First-principles data

formula  system  method  remark  In 3d chemical shift in binding energy, referenced to the average of all In sites in the defect-free film [eV]
low-density amorphous structure of InGaZnO4 at 5.53 grams per cubic centimetre  In atom (neighbours O at 2.08, 2.12, 2.12, 2.19, 2.24 and 2.60 Å; nearest metal Ga at 3.12 Å), quenched structure 3, no defects  HSE06 ΔSCF on r2SCAN geometries  not checked against measurements; a learned potential made the glass  0.24